Calculated properties

According to r2SCAN, lanthanum oxyorthosilicate (La2SiO5) (#15) has a root-mean-square displacement of oxygen atoms along a at 298 K of 0.115 Å, a √⟨u_b²⟩ of O at 298 K of 0.111 Å and a r.m.s. amplitude of thermal vibration of O along the c-axis at T = 298 K of 0.111 Å.
At the r2SCAN level, EuCuP (P63/mmc) shows a r.m.s. amplitude of thermal vibration of Eu along the c-axis at T = 298 K of 0.082 Å, an rms displacement of Eu perpendicular to c at 298 K of 0.083 Å, a r.m.s. amplitude of thermal vibration of Cu along the c-axis at T = 298 K of 0.097 Å, an rms displacement of Cu perpendicular to c at 298 K of 0.081 Å, a r.m.s. amplitude of thermal vibration of P along the c-axis at T = 298 K of 0.101 Å and an rms displacement of P perpendicular to c at 298 K of 0.072 Å.
According to r2SCAN, MgCuAl2 (Cmcm) has a root-mean-square displacement of magnesium atoms along a at 298 K of 0.107 Å, a √⟨u_b²⟩ of Mg at 298 K of 0.085 Å, a r.m.s. amplitude of thermal vibration of Mg along the c-axis at T = 298 K of 0.130 Å, a root-mean-square displacement of copper atoms along a at 298 K of 0.076 Å, a √⟨u_b²⟩ of Cu at 298 K of 0.086 Å and a r.m.s. amplitude of thermal vibration of Cu along the c-axis at T = 298 K of 0.082 Å.
At the r2SCAN level, K2Ta4O11 (#167) shows a r.m.s. amplitude of thermal vibration of K along the c-axis at T = 298 K of 0.109 Å, an rms displacement of K perpendicular to c at 298 K of 0.091 Å, a r.m.s. amplitude of thermal vibration of Ta along the c-axis at T = 298 K of 0.054 Å, an rms displacement of Ta perpendicular to c at 298 K of 0.072 Å, a r.m.s. amplitude of thermal vibration of O along the c-axis at T = 298 K of 0.076 Å and an rms displacement of O perpendicular to c at 298 K of 0.085 Å.
At the r2SCAN level, Tm2CuB4O10 (#14) shows a root-mean-square displacement of boron atoms along a at 298 K of 0.058 Å, a √⟨u_b²⟩ of B at 298 K of 0.062 Å, a r.m.s. amplitude of thermal vibration of B along the c-axis at T = 298 K of 0.058 Å, a root-mean-square displacement of oxygen atoms along a at 298 K of 0.062 Å, a √⟨u_b²⟩ of O at 298 K of 0.069 Å and a r.m.s. amplitude of thermal vibration of O along the c-axis at T = 298 K of 0.063 Å.
At the r2SCAN+U level, YFeW2O8 (#2) shows a root-mean-square displacement of yttrium atoms along a at 298 K of 0.078 Å, a √⟨u_b²⟩ of Y at 298 K of 0.076 Å, a r.m.s. amplitude of thermal vibration of Y along the c-axis at T = 298 K of 0.066 Å, a root-mean-square displacement of iron atoms along a at 298 K of 0.079 Å, a √⟨u_b²⟩ of Fe at 298 K of 0.107 Å and a r.m.s. amplitude of thermal vibration of Fe along the c-axis at T = 298 K of 0.103 Å.
According to r2SCAN, Ba2NiN2 (#139) has a r.m.s. amplitude of thermal vibration of Ba along the c-axis at T = 298 K of 0.097 Å, an rms displacement of Ba perpendicular to c at 298 K of 0.096 Å, a r.m.s. amplitude of thermal vibration of Ni along the c-axis at T = 298 K of 0.093 Å, an rms displacement of Ni perpendicular to c at 298 K of 0.092 Å, a r.m.s. amplitude of thermal vibration of N along the c-axis at T = 298 K of 0.099 Å and an rms displacement of N perpendicular to c at 298 K of 0.119 Å.
According to r2SCAN+U, CaNiPt3O8 (#166) has a r.m.s. amplitude of thermal vibration of O along the c-axis at T = 298 K of 0.108 Å and an rms displacement of O perpendicular to c at 298 K of 0.072 Å.
At the r2SCAN level, La2YAgS5 (#36) shows a root-mean-square displacement of silver atoms along a at 298 K of 0.187 Å, a √⟨u_b²⟩ of Ag at 298 K of 0.248 Å, a r.m.s. amplitude of thermal vibration of Ag along the c-axis at T = 298 K of 0.131 Å, a root-mean-square displacement of lanthanum atoms along a at 298 K of 0.092 Å, a √⟨u_b²⟩ of La at 298 K of 0.089 Å and a r.m.s. amplitude of thermal vibration of La along the c-axis at T = 298 K of 0.095 Å.
At the r2SCAN level, La2YScO6 (P21/c) shows a root-mean-square displacement of lanthanum atoms along a at 298 K of 0.076 Å, a √⟨u_b²⟩ of La at 298 K of 0.073 Å, a r.m.s. amplitude of thermal vibration of La along the c-axis at T = 298 K of 0.079 Å, a root-mean-square displacement of yttrium atoms along a at 298 K of 0.065 Å, a √⟨u_b²⟩ of Y at 298 K of 0.064 Å and a r.m.s. amplitude of thermal vibration of Y along the c-axis at T = 298 K of 0.067 Å.
At the r2SCAN+U level, Sr3LaMnCrO8 (#38) shows a root-mean-square displacement of manganese atoms along a at 298 K of 0.050 Å, a √⟨u_b²⟩ of Mn at 298 K of 0.051 Å, a r.m.s. amplitude of thermal vibration of Mn along the c-axis at T = 298 K of 0.060 Å, a root-mean-square displacement of chromium atoms along a at 298 K of 0.052 Å, a √⟨u_b²⟩ of Cr at 298 K of 0.051 Å and a r.m.s. amplitude of thermal vibration of Cr along the c-axis at T = 298 K of 0.061 Å.
According to r2SCAN, scandium tellurate (Sc2TeO6) (#150) has a r.m.s. amplitude of thermal vibration of Sc along the c-axis at T = 298 K of 0.067 Å, an rms displacement of Sc perpendicular to c at 298 K of 0.067 Å, a r.m.s. amplitude of thermal vibration of Te along the c-axis at T = 298 K of 0.059 Å, an rms displacement of Te perpendicular to c at 298 K of 0.054 Å, a r.m.s. amplitude of thermal vibration of O along the c-axis at T = 298 K of 0.079 Å and an rms displacement of O perpendicular to c at 298 K of 0.076 Å.